{"formula": "amorphous Zn39Ga31In16Sn14 oxide", "xc": "r²SCAN with HSE06's shift", "remark": "a learned potential made the glass", "refractive index at a wavelength of 633 nm": 2.041}
{"formula": "a-(ZnO)0.8(ZrO2)0.2", "xc": "r²SCAN with HSE06's shift", "remark": "a learned potential made the glass", "refractive index at a wavelength of 633 nm": 2.054}